Simulation summary

[DFT (PBEsol)] ordered ZnSe0.5Te0.5 (space group #156): electron effective mass m* = 0.09 m₀
[DFT (PBEsol)] YSc2AlN4 (space group #25) (remark: doubtful: the gap is so narrow that the bands may be inverted): electron effective mass m* = 0.18 m₀
[DFT-LDA] Bi2Te2S (space group R-3m), sheet, 1 layer: electron effective mass m* = 0.08 m₀
[PBE+D3] LiGaAsI (space group R3m): electron effective mass m* = 0.07 m₀
[DFT (PBEsol)] ordered Zn0.125Cd0.875S0.5Se0.375Te0.125 (space group #6): electron effective mass m* = 0.08 m₀
[DFT (PBE)] YGaAlN3 (space group #4): electron effective mass m* = 0.69 m₀
[PBE+U] ordered Cs0.5Rb0.5NiCl3 (space group #187) (remark: doubtful): electron effective mass m* = 4.72 m₀
[DFT (PBE)] Sc2B2S5O (space group #5) (remark: doubtful): electron effective mass m* = 1.13 m₀
[PBE+D3(BJ)] ordered In0.75Ga0.25Se0.75S0.25 (space group #6), 2D form, 2 ML: electron effective mass m* = 0.16 m₀
[rVV10] molybdenum(VI) oxide-II (space group #11), 2D form, 1L: electron effective mass m* = 0.66 m₀
[DFT (PBE)] TiSiO4 (space group Cmmm): electron effective mass m* = 0.83 m₀
[DFT-LDA] WMo2S6 (space group Cm), sheet, 2 layers (remark: doubtful): electron effective mass m* = 0.44 m₀
[DFT (r2SCAN)] Na4CuPdF8 (space group #2) (remark: doubtful): electron effective mass m* = 8.13 m₀
[DFT (PBE)] normal spinel magnesium indium oxide: electron effective mass m* = 0.25 m₀
[DFT-LDA] MgZnCd8Se10 (space group Pm): electron effective mass m* = 0.07 m₀
[DFT-LDA] ordered W0.5Mo0.5Se0.25Te1.75 (space group #6) (remark: doubtful): electron effective mass m* = 0.48 m₀
[DFT (PBEsol)] Li4Al3GaO8 (space group C2): electron effective mass m* = 0.46 m₀
[mBJ] Al10InGaN12 (space group C2/m) (remark: doubtful): electron effective mass m* = 0.42 m₀
[DFT (r2SCAN)] Mg2Ge2C2SeS (space group Fmm2): electron effective mass m* = 0.36 m₀
[LDA (VWN)] GeSb2STe3 (space group #160) (remark: doubtful: the gap is so narrow that the bands may be inverted): electron effective mass m* = 0.14 m₀
[DFT (PBE)] Sr2ScVO6 (space group #87) (remark: doubtful): electron effective mass m* = 0.92 m₀
[PBE+D3(BJ)] ordered Hf0.5Zr0.5SnS4 (space group #6): electron effective mass m* = 0.74 m₀
[DFT (r2SCAN)] Sn3GeO4, sheet (remark: doubtful: it relaxed to a cell whose proportions differ from the given one's by over 8%): electron effective mass m* = 0.65 m₀
[rev-vdW-DF2] SnSSe (space group #12), 2D form, 2 ML (remark: doubtful): electron effective mass m* = 0.34 m₀